[LDA on r²SCAN+rVV10 geometries] shorted capacitor of tetragonal (P42/nmc) ZrO2 (100) between O-ended RuO2(100) electrodes, 8 cation planes thick, clamped to the polar phase's lattice, pseudocubic indices, fourfold axis in the plane along the polar phase's long axis, rutile RuO2 strained to fit the film, single domain (remark: the same calculation in HSE06 missed its lab check; an electrode reconstructed; an interface reacted; sensitive to spin): electron barrier height averaged over both interfaces = 2.21 eV, average p-type Schottky barrier height of the two interfaces = 1.77 eV
[r²SCAN+rVV10] short-circuited Al(001)/PbTiO3(001)/Al(001) capacitor with a tetragonal P4mm film, 16 cation planes thick, TiO2 bottom and PbO top terminations, fcc Al coherently strained to the film, atomically sharp monodomain model, upward polarization (toward the top interface) (remark: the same calculation in HSE06 missed its lab check; carriers spilled into the film in r2SCAN+rVV10, so barriers and fields reflect a pinned band edge, not the interface): electron Schottky barrier height with polarization pointing away from the interface = -0.19 eV, electron injection barrier at the electrode to which the polarization points = 0.34 eV, p-type Schottky barrier with polarisation pointing away from the interface = 2.25 eV, hole Schottky barrier height with polarization pointing toward the interface = 1.73 eV
[PBEsol on r²SCAN+rVV10 geometries] ferroelectric o-phase (Pca21) Hf0.5Zr0.5O2 (001) layer between two grounded Ti-terminated TiN (111) contacts, 8 cation planes thick, ordered alloy, rock-salt TiN strained to fit the film, single domain, polarization counted from cubic fluorite, with Sn in place of all the outermost cations at its top interface, polarized toward the top interface (remark: the same calculation in HSE06 missed its lab check; an interface reacted): electron Schottky barrier height with polarization pointing away from the interface = 0.84 eV, electron injection barrier at the electrode to which the polarization points = 1.60 eV, p-type Schottky barrier with polarisation pointing away from the interface = 3.24 eV, hole Schottky barrier height with polarization pointing toward the interface = 2.48 eV
[HSE06 band edges on the r²SCAN+rVV10 line-up] a shorted capacitor of polar (Pca21) HfO2 (001) between W(110) electrodes, 8 cation planes thick, bcc W strained to fit the film, abrupt single-domain model, polarization counted from cubic fluorite, with 1/2 O added and 1/2 H added for each outermost cation at its top interface, polarized toward the top interface (remark: this method missed its lab check): electron Schottky barrier height with polarization pointing away from the interface = 2.23 eV, electron injection barrier at the electrode to which the polarization points = 2.50 eV, p-type Schottky barrier with polarisation pointing away from the interface = 3.90 eV, hole Schottky barrier height with polarization pointing toward the interface = 3.64 eV
[LDA on r²SCAN+rVV10 geometries] a shorted capacitor of wurtzite AlN (0001) between Ti-ended TiN(111) electrodes, 8 cation planes thick, rock-salt TiN strained to fit the film, abrupt single-domain model, with 1/3 N added for each outermost cation at its top interface, polarized toward the top interface (remark: the same calculation in HSE06 missed its lab check): electron Schottky barrier height with polarization pointing away from the interface = 1.93 eV, electron injection barrier at the electrode to which the polarization points = 2.71 eV, p-type Schottky barrier with polarisation pointing away from the interface = 2.42 eV, hole Schottky barrier height with polarization pointing toward the interface = 1.64 eV
[spin-polarized r²SCAN+rVV10 on geometries relaxed without spin] a shorted capacitor of tetragonal (P4mm) BaTiO3 (001) between Cr(001) electrodes, 17 cation planes thick, ending in BaO, bcc Cr strained to fit the film, started as one domain, polarity named as it started (remark: the same calculation in HSE06 missed its lab check; the film split into two opposed domains, so its polarization and field are only means; carriers spilled into the film in r2SCAN+rVV10, so barriers and fields reflect a pinned band edge, not the interface; rough, as the potential in the film isn't linear): electron Schottky barrier height with polarization pointing away from the interface = -0.45 eV, electron injection barrier at the electrode to which the polarization points = -0.43 eV, p-type Schottky barrier with polarisation pointing away from the interface = 2.60 eV, hole Schottky barrier height with polarization pointing toward the interface = 2.58 eV
[PBEsol on r²SCAN+rVV10 geometries] w-Al0.67Sc0.33N(0001) capacitor (Pt(111) electrodes, shorted, V = 0), 8 cation planes thick, ordered alloy with zigzag chains of the rarer cation, fcc Pt strained to fit the film, single domain, with In in place of all the outermost cations at its top interface, polarized away from the top interface (remark: the same calculation in HSE06 missed its lab check; an interface reacted): electron Schottky barrier height with polarization pointing away from the interface = 2.09 eV, electron injection barrier at the electrode to which the polarization points = 1.71 eV, p-type Schottky barrier with polarisation pointing away from the interface = 0.59 eV, hole Schottky barrier height with polarization pointing toward the interface = 0.97 eV
[LDA on r²SCAN+rVV10 geometries] short-circuited Rh(001)/PbZr0.5Ti0.5O3(001)/Rh(001) capacitor with a tetragonal P4mm film, 16 cation planes thick, ending in (Zr,Ti)O2 below and PbO above, ordered alloy, fcc Rh strained to fit the film, single domain, polarized toward the top interface (remark: the same calculation in HSE06 missed its lab check; the electrode is strained by up to 6.0%): electron Schottky barrier height with polarization pointing away from the interface = 1.20 eV, electron injection barrier at the electrode to which the polarization points = 0.98 eV, p-type Schottky barrier with polarisation pointing away from the interface = 1.15 eV, hole Schottky barrier height with polarization pointing toward the interface = 1.36 eV
[r²SCAN+rVV10] shorted capacitor of tetragonal (P42/nmc) ZrO2 (100) between RuAl(110) electrodes, 8 cation planes thick, clamped to the polar phase's lattice, pseudocubic indices, fourfold axis in the plane along the polar phase's long axis, CsCl-type RuAl strained to fit the film, abrupt single-domain model (remark: the same calculation in HSE06 missed its lab check): electron barrier height averaged over both interfaces = 1.14 eV, average p-type Schottky barrier height of the two interfaces = 3.49 eV
[RPBE on r²SCAN+rVV10 geometries] zero-bias MIM junction of FE Hf0.5Zr0.5O2(001) (Pca2_1) with Mo(110) on both sides, 8 cation planes thick, ordered alloy, bcc Mo strained to fit the film, single domain, polarization counted from cubic fluorite, with Sn in place of all the outermost cations at its top interface, polarized toward the top interface (remark: the same calculation in HSE06 missed its lab check; an interface reacted): electron Schottky barrier height with polarization pointing away from the interface = 1.43 eV, electron injection barrier at the electrode to which the polarization points = 1.58 eV, p-type Schottky barrier with polarisation pointing away from the interface = 2.74 eV, hole Schottky barrier height with polarization pointing toward the interface = 2.60 eV
[PBEsol with a finer k-mesh on r²SCAN+rVV10 geometries] zero-bias MIM junction of FE Hf0.5Zr0.5O2(001) (Pca2_1) with W(110) on both sides, 8 cation planes thick, ordered alloy, bcc W strained to fit the film, abrupt single-domain model, polarization counted from cubic fluorite, with Mo in place of all the outermost cations and 1 O added for each outermost cation at its top interface, polarized away from the top interface (remark: the same calculation in HSE06 missed its lab check; sensitive to spin): electron Schottky barrier height with polarization pointing away from the interface = 1.90 eV, electron injection barrier at the electrode to which the polarization points = 1.75 eV, p-type Schottky barrier with polarisation pointing away from the interface = 2.17 eV, hole Schottky barrier height with polarization pointing toward the interface = 2.32 eV
[PBEsol on r²SCAN+rVV10 geometries] a shorted capacitor of tetragonal (P4mm) PbTiO3 (001) between VN(001) electrodes, 16 cation planes thick, ending in TiO2 below and PbO above, rock-salt VN strained to fit the film, abrupt single-domain model, polarized away from the top interface (remark: the same calculation in HSE06 missed its lab check; the electrode is strained by up to 5.3%; sensitive to the k-mesh; carriers spilled into the film in r2SCAN+rVV10, so barriers and fields reflect a pinned band edge, not the interface): electron Schottky barrier height with polarization pointing away from the interface = -0.18 eV, electron injection barrier at the electrode to which the polarization points = -0.26 eV, p-type Schottky barrier with polarisation pointing away from the interface = 1.84 eV, hole Schottky barrier height with polarization pointing toward the interface = 1.93 eV
[RPBE on r²SCAN+rVV10 geometries] short-circuited Fe(001)/PbTiO3(001)/Fe(001) capacitor with a tetragonal P4mm film, monodomain ferroelectric of 17 cation planes with TiO2 terminations, bcc iron epitaxially strained to it, atomically sharp interfaces (remark: the same calculation in HSE06 missed its lab check; carriers spilled into the film in r2SCAN+rVV10, so barriers and fields reflect a pinned band edge, not the interface; electrons in the film probably pin an interface's barrier): electron Schottky barrier height with polarization pointing away from the interface = 0.19 eV, electron injection barrier at the electrode to which the polarization points = -0.29 eV, p-type Schottky barrier with polarisation pointing away from the interface = 1.56 eV, hole Schottky barrier height with polarization pointing toward the interface = 2.03 eV
[RPBE on r²SCAN+rVV10 geometries] a shorted capacitor of tetragonal (P4mm) KNbO3 (001) between SrO-ended SrNbO3(001) electrodes, 17 cation planes thick, ending in NbO2, cubic perovskite SrNbO3 strained to fit the film, started as one domain, polarity named as it started (remark: the same calculation in HSE06 missed its lab check; the film split into two opposed domains, so its polarization and field are only means; sensitive to the k-mesh; carriers spilled into the film in r2SCAN+rVV10, so barriers and fields reflect a pinned band edge, not the interface; rough, as the potential in the film isn't linear): electron Schottky barrier height with polarization pointing away from the interface = -0.50 eV, electron injection barrier at the electrode to which the polarization points = -0.40 eV, p-type Schottky barrier with polarisation pointing away from the interface = 2.12 eV, hole Schottky barrier height with polarization pointing toward the interface = 2.02 eV
[PBEsol with a finer k-mesh on r²SCAN+rVV10 geometries] a shorted capacitor of polar (Pca21) Hf0.5Zr0.5O2 (111) between Pt(111) electrodes, 6 cation planes thick, ordered alloy, fcc Pt strained to fit the film, abrupt single-domain model, polarization counted from cubic fluorite, with 1 O removed for each outermost cation at its top interface, polarized away from the top interface (remark: the same calculation in HSE06 missed its lab check): electron Schottky barrier height with polarization pointing away from the interface = 1.42 eV, electron injection barrier at the electrode to which the polarization points = 2.08 eV, p-type Schottky barrier with polarisation pointing away from the interface = 2.63 eV, hole Schottky barrier height with polarization pointing toward the interface = 1.97 eV
[spin-polarized r²SCAN+rVV10 on geometries relaxed without spin] a shorted capacitor of tetragonal (P4mm) BaTiO3 (001) between VN(001) electrodes, 16 cation planes thick, ending in TiO2 below and BaO above, rock-salt VN strained to fit the film, abrupt single-domain model, polarized toward the top interface (remark: the same calculation in HSE06 missed its lab check; carriers spilled into the film in r2SCAN+rVV10, so barriers and fields reflect a pinned band edge, not the interface): electron Schottky barrier height with polarization pointing away from the interface = -0.14 eV, electron injection barrier at the electrode to which the polarization points = -0.06 eV, p-type Schottky barrier with polarisation pointing away from the interface = 2.37 eV, hole Schottky barrier height with polarization pointing toward the interface = 2.29 eV
[HSE06 band edges on the r²SCAN+rVV10 line-up] wurtzite-type Al0.67Sc0.33N(0001) capacitor with Ti-terminated TiN(111) electrodes at zero bias, 8 cation planes thick, ordered alloy with zigzag chains of the rarer cation, rock-salt TiN strained to fit the film, abrupt single-domain model, with Hf in place of all the outermost cations at its top interface, polarized away from the top interface (remark: this method missed its lab check; the electrode is strained by up to 5.6%): electron Schottky barrier height with polarization pointing away from the interface = 1.12 eV, electron injection barrier at the electrode to which the polarization points = 2.17 eV, p-type Schottky barrier with polarisation pointing away from the interface = 3.21 eV, hole Schottky barrier height with polarization pointing toward the interface = 2.17 eV
[TASK on r²SCAN+rVV10 geometries] w-AlN(0001) capacitor (Pt(111) electrodes, shorted, V = 0), 8 cation planes thick, fcc Pt strained to fit the film, abrupt single-domain model, with 1/3 N removed for each outermost cation at its top interface, polarized away from the top interface (remark: the same calculation in HSE06 missed its lab check; an electrode reconstructed): electron Schottky barrier height with polarization pointing away from the interface = 3.72 eV, electron injection barrier at the electrode to which the polarization points = 4.32 eV, p-type Schottky barrier with polarisation pointing away from the interface = 2.30 eV, hole Schottky barrier height with polarization pointing toward the interface = 1.70 eV
[PBEsol on r²SCAN+rVV10 geometries] short-circuited Ag(001)/PbTiO3(001)/Ag(001) capacitor with a tetragonal P4mm film, 16 cation planes from TiO2 at the bottom to PbO at the top, Ag (fcc) strained to the film's in-plane cell, sharp-interface monodomain model, P directed bottom to top after flipping spontaneously (remark: the same calculation in HSE06 missed its lab check; the electrode is strained by up to 5.0%; sensitive to the k-mesh; a band edge is near the Fermi level in r2SCAN+rVV10, so carriers may spill into the film): electron Schottky barrier height with polarization pointing away from the interface = 0.90 eV, electron injection barrier at the electrode to which the polarization points = 0.09 eV, p-type Schottky barrier with polarisation pointing away from the interface = 0.75 eV, hole Schottky barrier height with polarization pointing toward the interface = 1.56 eV
[TASK on r²SCAN+rVV10 geometries] w-Al0.86B0.14N(0001) capacitor (Al(111) electrodes, shorted, V = 0), 8 cation monolayers, chemically ordered with zigzag rows of the minor cation, single-domain state, abrupt contacts to fcc Al strained onto the film (remark: the same calculation in HSE06 missed its lab check; the electrode is strained by up to 5.2%; an electrode reconstructed): electron Schottky barrier height with polarization pointing away from the interface = 3.39 eV, electron injection barrier at the electrode to which the polarization points = 3.46 eV, p-type Schottky barrier with polarisation pointing away from the interface = 2.78 eV, hole Schottky barrier height with polarization pointing toward the interface = 2.70 eV
[PBEsol on r²SCAN+rVV10 geometries] a shorted capacitor of tetragonal (P4mm) KNbO3 (001) between Ru-ended RuAl(001) electrodes, 16 cation planes thick, ending in NbO2 below and KO above, CsCl-type RuAl strained to fit the film, abrupt single-domain model, polarized away from the top interface (remark: the same calculation in HSE06 missed its lab check; the electrode is strained by up to 5.8%; sensitive to the k-mesh; carriers spilled into the film in r2SCAN+rVV10, so barriers and fields reflect a pinned band edge, not the interface): electron Schottky barrier height with polarization pointing away from the interface = 0.05 eV, electron injection barrier at the electrode to which the polarization points = -0.40 eV, p-type Schottky barrier with polarisation pointing away from the interface = 1.49 eV, hole Schottky barrier height with polarization pointing toward the interface = 1.95 eV
[RPBE on r²SCAN+rVV10 geometries] a shorted capacitor of polar (Pca21) HfO2 (001) between Ti-ended TiN(111) electrodes, 8 cation planes thick, rock-salt TiN strained to fit the film, abrupt single-domain model, polarization counted from cubic fluorite, with 1/2 O added and 1/2 H added for each outermost cation at its top interface, polarized toward the top interface (remark: the same calculation in HSE06 missed its lab check): electron Schottky barrier height with polarization pointing away from the interface = 1.02 eV, electron injection barrier at the electrode to which the polarization points = 1.09 eV, p-type Schottky barrier with polarisation pointing away from the interface = 3.55 eV, hole Schottky barrier height with polarization pointing toward the interface = 3.48 eV
[PBEsol on r²SCAN+rVV10 geometries] zero-bias MIM junction of FE HfO2(111) (Pca2_1) with Ru(0001) on both sides, 10-cation-plane film, Ru (hcp) strained to match, abrupt contacts, single-domain state, P vs. cubic fluorite (remark: the same calculation in HSE06 missed its lab check): electron Schottky barrier height with polarization pointing away from the interface = 1.79 eV, electron injection barrier at the electrode to which the polarization points = 2.05 eV, p-type Schottky barrier with polarisation pointing away from the interface = 2.57 eV, hole Schottky barrier height with polarization pointing toward the interface = 2.31 eV
[TASK on r²SCAN+rVV10 geometries] short-circuited ZrB2(0001)/Al0.75Y0.25N(0001)/ZrB2(0001) capacitor with a wurtzite film and Zr-terminated electrodes, abrupt-interface single-domain slab with 8 cation planes, minority cations forming ordered zigzag chains, film lattice imposed in plane on AlB2-type ZrB2 (remark: the same calculation in HSE06 missed its lab check; the electrode is strained by up to 5.6%; carriers spilled into the film in r2SCAN+rVV10, so barriers and fields reflect a pinned band edge, not the interface): electron Schottky barrier height with polarization pointing away from the interface = -0.32 eV, electron injection barrier at the electrode to which the polarization points = 2.25 eV, p-type Schottky barrier with polarisation pointing away from the interface = 4.61 eV, hole Schottky barrier height with polarization pointing toward the interface = 2.04 eV